Compound	Symmetry	System	Method	Remark	Result
gas-phase reaction e + ZnFCl → ZnF + Cl⁺ + 2e	-	-	B2GP-PLYP-D3(BJ)//ωB97X-D3(BJ)	not checked against measurements	thermochemical reaction threshold ΔE(0 K) 17.18 eV
B1 CTi	-	vacancy-mediated O diffusion on the C sublattice, path: the lowest for long-range travel	r²SCAN	a rival form or path lies close; not checked against measurements	lowest eigenvalue of the saddle-point elastic dipole tensor relative to the orientation-averaged ground state (positive for lattice expansion) -4.6 eV; intermediate principal value of the saddle-point elastic dipole tensor relative to the orientation-averaged ground state (positive = expansive) 5.4 eV; ΔP_max, largest principal elastic dipole of the transition state after subtracting the orientation-averaged ground-state dipole (positive for dilatation of the crystal) 24.4 eV
ferroelectric orthorhombic HfO₂	-	Alᵢ, in the most stable geometry along its diffusion pathway	r²SCAN	not checked against measurements	P_min (q = +1, EF at VBM), lowest principal value of the elastic dipole tensor Pij (P > 0 for expansion) 9.8 eV; second-largest principal value of the elastic dipole tensor Pij at q = +1 with the Fermi level at the valence band edge (positive sign for expansion) 12.8 eV; largest principal value of the elastic dipole tensor in charge state +1 with the Fermi level at the VBM (positive for lattice expansion) 23.1 eV
Cl₄V	P2₁/c	-	r2SCAN+rVV10//rev-vdW-DF2	not checked against measurements; open d shells are described poorly without a U	heat of formation at 298 K from solid vanadium and Cl₂ gas at 1 bar, with harmonic phonons -1.440 eV atom⁻¹
Mo on Ta's site in amorphous Ta75Si25	-	mean over sites	PBEsol on r2SCAN geometries	not checked against measurements; a learned potential made the glass; sites were chosen for an easy hop of the host's atom	impurity–vacancy binding energy with a neighboring V_Ta (positive values mean attraction) -0.07 eV; Em into a neighbouring V_Ta 0.72 eV; activation energy of the vacancy hop relative to that of Ta itself (difference in barriers minus vacancy binding) 0.39 eV
amorphous SiO₂ (1.4 free OH per nm²)	-	top Si atom (originally bonded to 4 O) carrying 3 HCOO (the surface has 3 H on its O atoms), in-plane supercell area: 1.45 nm2	r2SCAN+rVV10	a state may be metastable; another bridge of the slab opens too; one patch of a glass that a learned potential made; the site is in a strained three-membered ring; the surface is metastable, as it has a lower form	Bader partial charge on the silicon atom 3.33 e; total Bader charge of the ligands -2.52 e; Si atom outward displacement 2.05 Å; shortest Si–surface bond length 1.58 Å; number of remaining Si–surface bonds 1
polar orthorhombic (Pca21) Hf0.5Zr0.5O2 with Eu on 6.25% of the cation sites and compensating vacancies on 1.56% of the O sites	-	stress-free, one quasi-random Hf15Zr15Eu2O63 cell, single domain, axis 1 the long one and 3 along the polarization as counted from fluorite	GGA-PBEsol	not checked against measurements	piezoelectric stress constant e33 -1.43 C m⁻²; piezoelectric stress constant e31 -1.32 C m⁻²; piezoelectric stress constant e32 -1.56 C m⁻²; piezoelectric stress constant e15 -0.21 C m⁻²; piezoelectric stress constant e24 0.69 C m⁻²
gaseous Nb(O)Me3⁺	-	doublet, cation of: trimethyloxoniobium	ωB97X-D3(BJ)	-	lowest Hirshfeld spin population among the CH3 ligands 0.00; max Hirshfeld ρ_spin on one CH₃ ligand 0.79
ZnO (P63mc) with Be on 6.25% of the Zn sites (2.6×10²¹ cm⁻³)	-	periodic array of neutral dopants, at the undoped r2SCAN lattice, no spin-orbit coupling	r²SCAN	not checked against measurements	M_rms·V_cell for dopant scattering of electrons (q = 0.60 Å⁻¹, states 1.05 eV from Ec) 33 eV Å³
monoclinic Ga₂O₃	-	(Oᵢ–Sn_Ga) defect complex, charge state -1, O site with 3 Ga neighbours at 1.84–1.94 Å and Ga site with 6 O neighbours at 1.94–2.07 Å	r²SCAN	such values missed their lab check, which had only other elements	Ga 2p initial-state CLS (binding-energy scale, perfect-crystal reference) of one atom at a distance of 1.9 Å from the defect centre -0.48 eV; Ga 2p initial-state CLS (binding-energy scale, perfect-crystal reference) of one atom at a distance of 2.5 Å from the defect centre -0.22 eV; Ga 2p initial-state CLS (binding-energy scale, perfect-crystal reference) of one atom at a distance of 2.9 Å from the defect centre -0.66 eV; Ga 2p initial-state CLS (binding-energy scale, perfect-crystal reference) of one atom at a distance of 3.1 Å from the defect centre -0.41 eV
β-Si₃N₄(0001) covered with NH₂ (6.0 nm⁻²) and NH (6.0 nm⁻²)	-	band of the antisymmetric N-H stretch of weakly hydrogen-bonded NH2 bonded to Si (5 modes per cell) at the reacting site before the step Mo(CO)6 → Mo(CO)5* + CO, slab model with a cell area of 1.5 nm²	rev-vdW-DF2	such values missed their lab check in r2SCAN+rVV10	intensity-weighted ⟨ν̃_harm⟩ 3491 1/cm
one additional H atom incorporated in an amorphous TiSi matrix	-	in one cell, at the highest saddle of the easiest endless path, with nearby atoms Si 1.70, Ti 1.80, Ti 1.84 Å away, without zero-point energy	r²SCAN	not checked against measurements; for H in metallic glasses such barriers are mostly above the measured ones; a learned potential made the glass	permeability activation energy EΦ per atom referenced to H₂(g) 0.65 eV; diffusivity activation energy (Ea) 1.11 eV
4H-CSi	P6₃mc	(Va_Si–Va_C) defect complex, 4H polytype, charge -3, spin 1/2, on the hexagonal site of C and the quasi-cubic site of Si, about Cs symmetry, nucleus: Si with 3 C at 1.90 to 1.95 Å, 3.06 Å from the atom with the most spin, mean of 2 alike	DD-PBE0 on HSE06 geometries	-	Voronoi atomic spin population ρ 0.099 electrons
3-layer MoSe₂ with AbA BcB CaC stacking	-	sites labeled bottom to top, uppercase for anions, carriers induced equally by top and bottom gates, Fermi-Dirac occupations at 300 K, frozen geometry, potential in the vacuum above minus that below, each extrapolated to midway between the highest and lowest atoms	rev-vdW-DF2	the same calculation in r2SCAN+rVV10 missed its lab check	out-of-plane potential step at electron sheet concentration ns = 3×10¹³ cm⁻² -41.6 mV
amorphous In-Ga-Zn oxide (In:Ga:Zn = 5:1:3)	-	O atom (bonded to 2 In and 2 Zn; to 3 In and 1 Zn without the defect; 3.35 Å from the defect) at an O vacancy holding one H (charge +1; as H on metal; the missing O was bonded to 3 In and 1 Zn; nearest metals Zn at 1.6 Å, In at 2.1 Å, In at 2.6 Å, Zn at 3.0 Å and In at 3.0 Å)	r²SCAN	not checked against measurements; a learned potential made the glass; without the cell's charged background, about 0.2 eV higher per unit of positive charge; with the core hole its sign may differ	initial-state O 1s core-level binding energy shift relative to the O average in the defect-free film -0.55 eV; initial-state O 1s core-level binding energy shift relative to the same atom in the defect-free structure -0.29 eV
surface reaction CNC(CH₂)NC(ads) → CH₂CNC(ads) + CN(ads) on Ru(0001) at an initial CN coverage of 3.9 nm⁻²	-	periodic surface cell of 1.02 square nanometres	RPBE//rev-vdW-DF2	-	change in transition-state energy from the clean surface, with both energies relative to the gas 0.80 eV